First-principles data

a collision-limit estimate on CCSD(T)//PBE0-D3(BJ) predicts that the gas-phase reaction Mg(SiMe3)2 → Mg(SiMe3) + SiMe3 (remark: not checked against measurements) has a log₁₀ of the upper-bound high-pressure-limit rate coefficient in s⁻¹ at 200 °C of -6.5, a log₁₀ of the upper-bound high-pressure-limit rate coefficient in s⁻¹ at 300 °C of -2.1 and a log₁₀ of the upper-bound high-pressure-limit rate coefficient in s⁻¹ at 400 °C of 1.0.

a collision-limit estimate on PBE0-D3(BJ) predicts that the gas-phase reaction Ga(allyl)Me2 → GaMe2 + allyl (remark: not checked against measurements) has a log₁₀ of the upper-bound high-pressure-limit rate coefficient in s⁻¹ at 200 °C of -8.0, a log₁₀ of the upper-bound high-pressure-limit rate coefficient in s⁻¹ at 300 °C of -3.4 and a log₁₀ of the upper-bound high-pressure-limit rate coefficient in s⁻¹ at 400 °C of -0.1.

a collision-limit estimate on r2SCAN-D4//PBE0-D3(BJ) gives the gas-phase reaction Mo(NMe2)4 → Mo(NMe2)3 + NMe2 (remark: not checked against measurements) a log₁₀ of the upper-bound high-pressure-limit rate coefficient in s⁻¹ at 200 °C of -8.4, a log₁₀ of the upper-bound high-pressure-limit rate coefficient in s⁻¹ at 300 °C of -3.3 and a log₁₀ of the upper-bound high-pressure-limit rate coefficient in s⁻¹ at 400 °C of 0.2.

a collision-limit estimate on ωB97M-V//PBE0-D3(BJ) gives the gas-phase reaction SbCl3(PMe3) → SbCl3 + PMe3 (remark: not checked against measurements) a log₁₀ of the upper-bound high-pressure-limit rate coefficient in s⁻¹ at 200 °C of 12.9.

a collision-limit estimate on CCSD(T)//PBE0-D3(BJ) gives the gas-phase reaction Mo(EtCp)(CO)2(NO) → Mo(EtCp)(CO)(NO) + CO (remark: not checked against measurements) a log₁₀ of the upper-bound high-pressure-limit rate coefficient in s⁻¹ at 200 °C of -4.4, a log₁₀ of the upper-bound high-pressure-limit rate coefficient in s⁻¹ at 300 °C of -0.5 and a log₁₀ of the upper-bound high-pressure-limit rate coefficient in s⁻¹ at 400 °C of 2.2.

a collision-limit estimate on PBE0-D3(BJ) predicts that the gas-phase reaction AlMe2(OEt) → AlMe2 + OEt (remark: not checked against measurements) has a log₁₀ of the upper-bound high-pressure-limit rate coefficient in s⁻¹ at 200 °C of -31.5, a log₁₀ of the upper-bound high-pressure-limit rate coefficient in s⁻¹ at 300 °C of -22.6 and a log₁₀ of the upper-bound high-pressure-limit rate coefficient in s⁻¹ at 400 °C of -16.4.

a collision-limit estimate on ωB97M(2)//PBE0-D3(BJ) gives the gas-phase reaction Pd(iPr-fmd)2 → Pd(iPr-fmd) + iPr-fmd (iPr-fmd: N,N'-diisopropylformamidinato) (remark: not checked against measurements) a log₁₀ of the upper-bound high-pressure-limit rate coefficient in s⁻¹ at 200 °C of -16.7, a log₁₀ of the upper-bound high-pressure-limit rate coefficient in s⁻¹ at 300 °C of -9.9 and a log₁₀ of the upper-bound high-pressure-limit rate coefficient in s⁻¹ at 400 °C of -5.2.

a collision-limit estimate on PBE0-D3(BJ) predicts that the gas-phase reaction TaCl4(OCH2CF3) → TaCl4 + OCH2CF3 (remark: not checked against measurements) has a log₁₀ of the upper-bound high-pressure-limit rate coefficient in s⁻¹ at 200 °C of -20.8, a log₁₀ of the upper-bound high-pressure-limit rate coefficient in s⁻¹ at 300 °C of -13.6 and a log₁₀ of the upper-bound high-pressure-limit rate coefficient in s⁻¹ at 400 °C of -8.6.

a collision-limit estimate on PBE0-D3(BJ) predicts that the gas-phase reaction LaCp2(OtBu) → LaCp2 + OtBu (remark: not checked against measurements) has a log₁₀ of the upper-bound high-pressure-limit rate coefficient in s⁻¹ at 200 °C of -32.9, a log₁₀ of the upper-bound high-pressure-limit rate coefficient in s⁻¹ at 300 °C of -24.0 and a log₁₀ of the upper-bound high-pressure-limit rate coefficient in s⁻¹ at 400 °C of -17.8.

a collision-limit estimate on r2SCAN-D4//PBE0-D3(BJ) gives the gas-phase reaction [Lu(OH)3]2 → 2 Lu(OH)3 (remark: not checked against measurements) a log₁₀ of the upper-bound high-pressure-limit rate coefficient in s⁻¹ at 200 °C of -14.0, a log₁₀ of the upper-bound high-pressure-limit rate coefficient in s⁻¹ at 300 °C of -8.3 and a log₁₀ of the upper-bound high-pressure-limit rate coefficient in s⁻¹ at 400 °C of -4.3.

a collision-limit estimate on ωB97M(2)//PBE0-D3(BJ) gives the gas-phase reaction Sc(dmamp)3 → Sc(dmamp)2 + dmamp (dmamp: 1-dimethylamino-2-methyl-2-propoxo) (remark: not checked against measurements; the functionals disagree widely) a log₁₀ of the upper-bound high-pressure-limit rate coefficient in s⁻¹ at 200 °C of -37.3, a log₁₀ of the upper-bound high-pressure-limit rate coefficient in s⁻¹ at 300 °C of -26.9 and a log₁₀ of the upper-bound high-pressure-limit rate coefficient in s⁻¹ at 400 °C of -19.6.

a collision-limit estimate on r2SCAN-D4//PBE0-D3(BJ) gives the gas-phase reaction Ga(OEt)3 → Ga(OEt)2 + OEt (remark: not checked against measurements) a log₁₀ of the upper-bound high-pressure-limit rate coefficient in s⁻¹ at 200 °C of -16.5, a log₁₀ of the upper-bound high-pressure-limit rate coefficient in s⁻¹ at 300 °C of -10.0 and a log₁₀ of the upper-bound high-pressure-limit rate coefficient in s⁻¹ at 400 °C of -5.4.

a collision-limit estimate on PBE0-D3(BJ) gives the gas-phase reaction Si(nPr)Cl3 → SiCl3 + nPr (remark: not checked against measurements) a log₁₀ of the upper-bound high-pressure-limit rate coefficient in s⁻¹ at 200 °C of -20.1, a log₁₀ of the upper-bound high-pressure-limit rate coefficient in s⁻¹ at 300 °C of -13.1 and a log₁₀ of the upper-bound high-pressure-limit rate coefficient in s⁻¹ at 400 °C of -8.1.

a collision-limit estimate on PBE0-D3(BJ) gives the gas-phase reaction [GaMe2Br]2 → 2 GaMe2Br (remark: not checked against measurements) a log₁₀ of the upper-bound high-pressure-limit rate coefficient in s⁻¹ at 200 °C of 7.8, a log₁₀ of the upper-bound high-pressure-limit rate coefficient in s⁻¹ at 300 °C of 9.7 and a log₁₀ of the upper-bound high-pressure-limit rate coefficient in s⁻¹ at 400 °C of 11.1.

a collision-limit estimate on ωB97M-V//PBE0-D3(BJ) predicts that the gas-phase reaction SiH2Me2 → SiHMe2 + H (remark: not checked against measurements) has a log₁₀ of the upper-bound high-pressure-limit rate coefficient in s⁻¹ at 200 °C of -26.5, a log₁₀ of the upper-bound high-pressure-limit rate coefficient in s⁻¹ at 300 °C of -18.8 and a log₁₀ of the upper-bound high-pressure-limit rate coefficient in s⁻¹ at 400 °C of -13.5.

a collision-limit estimate on ωB97M-V//PBE0-D3(BJ) predicts that the gas-phase reaction Sc(tfac)3 → Sc(tfac)2 + tfac (tfac: trifluoroacetylacetonato) (remark: not checked against measurements; the functionals disagree widely) has a log₁₀ of the upper-bound high-pressure-limit rate coefficient in s⁻¹ at 200 °C of -33.1, a log₁₀ of the upper-bound high-pressure-limit rate coefficient in s⁻¹ at 300 °C of -23.6 and a log₁₀ of the upper-bound high-pressure-limit rate coefficient in s⁻¹ at 400 °C of -16.9.